Computed values

r2SCAN meta-GGA gives Zr at the fcc Cu Σ5 (210)[001] symmetric tilt GB (one Cu atom replaced by solute per 0.86 nm² of GB, 1.7 Å from the boundary plane) (remark: this method missed its lab check) an E_seg relative to a substitutional site in bulk Cu (negative if bound) of -1.11 eV.